{"formula": "Nb-Au compound Nb7Au", "sg": "P4/mmm, No. 123", "case": "neutral B at an interstitial site, Au-rich environment, 32 atoms per supercell", "xc": "rMS-RPBEl", "remark": "doubtful: it includes the strain energy of another functional's geometry", "defect formation energy [eV]": 0.57}
{"formula": "Ti6BP2", "sg": "P-62m, No. 189", "case": "(10-10) surface plane, film thickness 16.9 Å", "xc": "DFT-PBEsol", "electron work function [eV]": 3.89}